| compound | space group | functional | average Bader volume per La atom [Å^3] | average Bader volume per Au atom [Å^3] | average Bader volume per P atom [Å^3] | average Bader volume per O atom [Å^3] |
|---|---|---|---|---|---|---|
| La$_{2}$AuP$_{2}$O | #12 | DFT (r2SCAN) | 20.3 | 24.5 | 24.1 | 13.9 |